Within transition-state theory on rev-vdW-DF2//r2SCAN+rVV10 (no better than guessing on published processes), the initial uptake of tetrakis(ethylmethylamido)hafnium with no inhibitor on bare Cu(111) versus hydroxylated monoclinic HfO2(-111), with 2.3 terminal OH and 2.3 bridging OH per nm² (p_precursor = 10 Pa) (remark: this method missed its lab check on sticking probabilities; first steps on ideal surfaces, not a film's selectivity; this approach missed its lab check on selectivity; uptake on Cu(111) may be too high) is found to have a log10 of the uptake rate on Cu(111) over that on crystalline HfO2 (150 °C) of 0.0, a log10 of the uptake rate on Cu(111) over that on crystalline HfO2 (250 °C) of -0.4 and a log10 of the uptake rate on Cu(111) over that on crystalline HfO2 (350 °C) of -0.2.